DFT results

Task: estimate the r2SCAN meta-GGA result for Pd5AlSe2 in I4/mmm, No. 139.
Answer: electrical resistivity of a square nanowire 8 nm wide at 300 K (r2SCAN) 60.7 uOhm cm

Task: estimate the r2SCAN meta-GGA result for TiSn2 in Fddd.
Answer: electrical resistivity of a square nanowire 8 nm wide at 300 K (r2SCAN) 71.0 uOhm cm

Q: What does r2SCAN meta-GGA give for Hf2GaC in P63/mmc, No. 194?
A: The electrical resistivity of a square nanowire 8 nm wide at 300 K (r2SCAN) is 24.9 uOhm cm.

Task: estimate the r2SCAN meta-GGA result for Sc2Zr3N4 in C2/m, No. 12.
Answer: electrical resistivity of a square nanowire 8 nm wide at 300 K (r2SCAN) 44.2 uOhm cm

Q: What does r2SCAN meta-GGA give for La5AsS4 in I4/mmm, No. 139?
A: The electrical resistivity of a square nanowire 8 nm wide at 300 K (r2SCAN) is 35.5 uOhm cm.

Task: estimate the r2SCAN meta-GGA result for Ta4Ga2C in C2/m, No. 12.
Answer: electrical resistivity of a square nanowire 8 nm wide at 300 K (r2SCAN) 24.9 uOhm cm

Task: estimate the r2SCAN meta-GGA result for Sc6Ru5Ag in P-3m1, No. 164.
Answer: electrical resistivity of a square nanowire 8 nm wide at 300 K (r2SCAN) 20.9 uOhm cm

Q: What does r2SCAN meta-GGA give for Ta2GaC MAX phase?
A: The electrical resistivity of a square nanowire 8 nm wide at 300 K (r2SCAN) is 24.6 uOhm cm.